{"formula": "diamond cubic Si", "sg": "Fd-3m", "case": "C on Si's site next to N on Si's site, net spin 1 μB at charge 0 and 0 μB at charge -1", "xc": "DD-r²SCAN", "remark": "such values missed their lab check", "lattice relaxation energy in charge state 0, starting from the relaxed structure of charge state -1 [eV]": 0.11, "Huang–Rhys factor S for relaxation in charge state 0 from the geometry of charge state -1": 3.1, "effective harmonic phonon energy of the q = 0 potential energy curve in the 0/-1 configuration coordinate diagram [meV]": 36, "lattice relaxation energy in charge state -1, starting from the relaxed structure of charge state 0 [eV]": 0.11, "Huang–Rhys factor S for relaxation in charge state -1 from the geometry of charge state 0": 3.1, "effective harmonic phonon energy of the q = -1 potential energy curve in the 0/-1 configuration coordinate diagram [meV]": 37}
{"formula": "o-hafnium oxide", "sg": "Pca2₁", "case": "Sr_Hf, total magnetization (μB): 1 for q = -1, 0 for q = -2", "xc": "HISS", "remark": "one charge is never the lowest (negative U); such values missed their lab check", "lattice relaxation energy in charge state -1, starting from the relaxed structure of charge state -2 [eV]": 1.43, "Huang–Rhys factor S for relaxation in charge state -1 from the geometry of charge state -2": 40, "effective harmonic phonon energy of the q = -1 potential energy curve in the -1/-2 configuration coordinate diagram [meV]": 31, "lattice relaxation energy in charge state -2, starting from the relaxed structure of charge state -1 [eV]": 1.75, "Huang–Rhys factor S for relaxation in charge state -2 from the geometry of charge state -1": 49, "effective harmonic phonon energy of the q = -2 potential energy curve in the -1/-2 configuration coordinate diagram [meV]": 32}
{"formula": "aluminum nitride", "case": "C_Al, total magnetization (μB): 1 for q = 0, 0 for q = -1", "xc": "DFT-r2SCAN", "remark": "such values missed their lab check", "lattice relaxation energy in charge state 0, starting from the relaxed structure of charge state -1 [eV]": 1.69, "Huang–Rhys factor S for relaxation in charge state 0 from the geometry of charge state -1": 35, "effective harmonic phonon energy of the q = 0 potential energy curve in the 0/-1 configuration coordinate diagram [meV]": 45, "lattice relaxation energy in charge state -1, starting from the relaxed structure of charge state 0 [eV]": 1.63, "Huang–Rhys factor S for relaxation in charge state -1 from the geometry of charge state 0": 20, "effective harmonic phonon energy of the q = -1 potential energy curve in the 0/-1 configuration coordinate diagram [meV]": 78}
{"formula": "zinc oxide", "case": "Ni_Zn, total magnetization (μB): 3 for q = +1, 2 for q = 0", "xc": "DD-r²SCAN", "remark": "such values missed their lab check", "lattice relaxation energy in charge state +1, starting from the relaxed structure of charge state 0 [eV]": 0.96, "Huang–Rhys factor S for relaxation in charge state +1 from the geometry of charge state 0": 17, "effective harmonic phonon energy of the q = +1 potential energy curve in the +1/0 configuration coordinate diagram [meV]": 54, "lattice relaxation energy in charge state 0, starting from the relaxed structure of charge state +1 [eV]": 1.01, "Huang–Rhys factor S for relaxation in charge state 0 from the geometry of charge state +1": 19, "effective harmonic phonon energy of the q = 0 potential energy curve in the +1/0 configuration coordinate diagram [meV]": 50}
{"formula": "gallium nitride", "case": "(P_N + Gaᵢ) complex, total magnetization (μB): 1 for q = +2, 0 for q = +1", "xc": "DFT-HSE06", "remark": "one charge is never the lowest (negative U); such values missed their lab check", "lattice relaxation energy in charge state +2, starting from the relaxed structure of charge state +1 [eV]": 0.88, "Huang–Rhys factor S for relaxation in charge state +2 from the geometry of charge state +1": 43, "effective harmonic phonon energy of the q = +2 potential energy curve in the +2/+1 configuration coordinate diagram [meV]": 18, "lattice relaxation energy in charge state +1, starting from the relaxed structure of charge state +2 [eV]": 0.85, "Huang–Rhys factor S for relaxation in charge state +1 from the geometry of charge state +2": 34, "effective harmonic phonon energy of the q = +1 potential energy curve in the +2/+1 configuration coordinate diagram [meV]": 22}
{"formula": "3C-silicon carbide", "sg": "F4̄3m", "case": "Sc_Si, total magnetization (μB): 0 for q = +1, 1 for q = 0", "xc": "DFT-r2SCAN", "remark": "the spin is unsure; may be a broken-symmetry spin state; one charge would lose its carrier to a band; from an extrapolated curve; such values missed their lab check", "lattice relaxation energy in charge state +1, starting from the relaxed structure of charge state 0 [eV]": 0.18, "Huang–Rhys factor S for relaxation in charge state +1 from the geometry of charge state 0": 3.6}
{"formula": "alpha-alumina", "sg": "R3̄c", "case": "Taᵢ, total magnetization (μB): 1 for q = +4, 0 for q = +3", "xc": "DFT-r2SCAN", "remark": "the same atoms are lower as another defect; an unsure charge correction; such values missed their lab check", "lattice relaxation energy in charge state +4, starting from the relaxed structure of charge state +3 [eV]": 1.36, "lattice relaxation energy in charge state +3, starting from the relaxed structure of charge state +4 [eV]": 2.41}
{"formula": "β-silicon nitride", "case": "(Ti_Si + V_N) complex, nitrogen site having 3 silicon neighbours, mean distance 1.74 Å, excess of spin-up over spin-down worth 1 μB at charge -2 and 2 μB at charge -3", "xc": "DD-r²SCAN", "remark": "the spin is unsure; such values missed their lab check", "lattice relaxation energy in charge state -2, starting from the relaxed structure of charge state -3 [eV]": 0.70, "Huang–Rhys factor S for relaxation in charge state -2 from the geometry of charge state -3": 11, "effective harmonic phonon energy of the q = -2 potential energy curve in the -2/-3 configuration coordinate diagram [meV]": 54, "lattice relaxation energy in charge state -3, starting from the relaxed structure of charge state -2 [eV]": 0.66, "Huang–Rhys factor S for relaxation in charge state -3 from the geometry of charge state -2": 10, "effective harmonic phonon energy of the q = -3 potential energy curve in the -2/-3 configuration coordinate diagram [meV]": 52}
{"formula": "monoclinic zirconia", "case": "Oᵢ, total magnetization (μB): 0 for q = +2, 1 for q = +1", "xc": "DFT-HSE06", "remark": "a lower electronic state was found; one charge is never the lowest (negative U); such values missed their lab check", "lattice relaxation energy in charge state +2, starting from the relaxed structure of charge state +1 [eV]": 1.69, "Huang–Rhys factor S for relaxation in charge state +2 from the geometry of charge state +1": 27, "effective harmonic phonon energy of the q = +2 potential energy curve in the +2/+1 configuration coordinate diagram [meV]": 60, "lattice relaxation energy in charge state +1, starting from the relaxed structure of charge state +2 [eV]": 3.88, "Huang–Rhys factor S for relaxation in charge state +1 from the geometry of charge state +2": 120, "effective harmonic phonon energy of the q = +1 potential energy curve in the +2/+1 configuration coordinate diagram [meV]": 31}
{"formula": "α-quartz SiO2", "sg": "P3221", "case": "Mg on Si's site next to interstitial Li, net spin 2 μB at charge +1 and 1 μB at charge 0", "xc": "HISS", "remark": "the spin is unsure; such values missed their lab check", "lattice relaxation energy in charge state +1, starting from the relaxed structure of charge state 0 [eV]": 1.45, "Huang–Rhys factor S for relaxation in charge state +1 from the geometry of charge state 0": 28, "effective harmonic phonon energy of the q = +1 potential energy curve in the +1/0 configuration coordinate diagram [meV]": 44, "lattice relaxation energy in charge state 0, starting from the relaxed structure of charge state +1 [eV]": 1.59, "Huang–Rhys factor S for relaxation in charge state 0 from the geometry of charge state +1": 27, "effective harmonic phonon energy of the q = 0 potential energy curve in the +1/0 configuration coordinate diagram [meV]": 52}
{"formula": "bixbyite indium oxide", "case": "(Mg_In + V_In) complex, on In bonded to 6 O at 2.18 Å on average and In bonded to 6 O at 2.19 Å on average, magnetization 4 μB per cell at charge +2 and 3 μB per cell at charge +1", "xc": "DFT-HSE06", "remark": "the same atoms are lower as another defect; from an extrapolated curve; such values missed their lab check", "lattice relaxation energy in charge state +2, starting from the relaxed structure of charge state +1 [eV]": 0.87, "Huang–Rhys factor S for relaxation in charge state +2 from the geometry of charge state +1": 28}
{"formula": "ordered Hf₀.₅Zr₀.₅O₂", "sg": "Pc", "case": "N_O, O site, CN = 2 Hf + 1 Zr, ⟨d⟩ = 2.11 Å, M = 0 μB (q = +1) and 1 μB (q = 0)", "xc": "DD-r²SCAN", "remark": "a lower electronic state was found; one charge is never the lowest (negative U); such values missed their lab check", "lattice relaxation energy in charge state +1, starting from the relaxed structure of charge state 0 [eV]": 2.16}
{"formula": "InGaZnO4", "sg": "P2/m", "case": "Al on Ga's site next to a vacancy of Ga, with its cations ordered, net spin 0 μB at charge -1 and 1 μB at charge -2, in a metastable form at charge -1", "xc": "HISS", "remark": "one charge is never the lowest (negative U); a lower electronic state was found; such values missed their lab check", "lattice relaxation energy in charge state -1, starting from the relaxed structure of charge state -2 [eV]": 2.63}
{"formula": "gallium arsenide", "case": "(Ga_As + Hᵢ) complex, total magnetization (μB): 1 for q = 0, 0 for q = -1", "xc": "DD-r²SCAN", "remark": "such values missed their lab check", "lattice relaxation energy in charge state 0, starting from the relaxed structure of charge state -1 [eV]": 0.17, "Huang–Rhys factor S for relaxation in charge state 0 from the geometry of charge state -1": 9.9, "effective harmonic phonon energy of the q = 0 potential energy curve in the 0/-1 configuration coordinate diagram [meV]": 16, "lattice relaxation energy in charge state -1, starting from the relaxed structure of charge state 0 [eV]": 0.24, "Huang–Rhys factor S for relaxation in charge state -1 from the geometry of charge state 0": 12, "effective harmonic phonon energy of the q = -1 potential energy curve in the 0/-1 configuration coordinate diagram [meV]": 20}
{"formula": "zinc-blende InP", "sg": "F-43m", "case": "Ag on In's site, net spin 2 μB at charge 0 and 1 μB at charge -1", "xc": "DD-r²SCAN", "remark": "such values missed their lab check", "lattice relaxation energy in charge state 0, starting from the relaxed structure of charge state -1 [eV]": 0.10, "Huang–Rhys factor S for relaxation in charge state 0 from the geometry of charge state -1": 7.0, "effective harmonic phonon energy of the q = 0 potential energy curve in the 0/-1 configuration coordinate diagram [meV]": 11, "lattice relaxation energy in charge state -1, starting from the relaxed structure of charge state 0 [eV]": 0.11, "Huang–Rhys factor S for relaxation in charge state -1 from the geometry of charge state 0": 7.6, "effective harmonic phonon energy of the q = -1 potential energy curve in the 0/-1 configuration coordinate diagram [meV]": 12}
{"formula": "monoclinic gallium oxide", "case": "Au_Ga, gallium site having 6 oxygen neighbours, mean distance 2.00 Å, excess of spin-up over spin-down worth 1 μB at charge +1 and 0 μB at charge 0", "xc": "HISS", "remark": "such values missed their lab check", "lattice relaxation energy in charge state +1, starting from the relaxed structure of charge state 0 [eV]": 1.21, "Huang–Rhys factor S for relaxation in charge state +1 from the geometry of charge state 0": 26, "effective harmonic phonon energy of the q = +1 potential energy curve in the +1/0 configuration coordinate diagram [meV]": 40, "lattice relaxation energy in charge state 0, starting from the relaxed structure of charge state +1 [eV]": 1.36, "Huang–Rhys factor S for relaxation in charge state 0 from the geometry of charge state +1": 34, "effective harmonic phonon energy of the q = 0 potential energy curve in the +1/0 configuration coordinate diagram [meV]": 36}